r²SCAN+rVV10 gives an anatase TiO2/GeO2 (001) superlattice (2/2 cation-layer stacking, stress-free) (remark: not checked against measurements) an energy relative to 0.5 anatase TiO2 + 0.5 rutile GeO2 of 183.1 meV per formula unit.